Calculated properties

vitreous InGaZnO4, reaction Ga-O + CH3OH → Ga-OCH3 + H-O of one molecule with one Ga-O bond, after reaction, typical Ga–O bond of 2.01 Å (attacked Ga: 5 O, leaving O: 2 Ga, 2 Zn at 89°, 106°, 126° to the bond) by r²SCAN+rVV10 (remark: a learned potential made the glass; other bonds change too; the molecule falls apart with no barrier) => leaving-group distance d(Ga–O_lg) at the attacked Ga 3.23 Å, Ga···O separation of the attacked centre and the guest molecule's O 1.88 Å, distance d(O–H) between the molecule's O and the H being transferred 1.36 Å, leaving O–transferred H separation 1.04 Å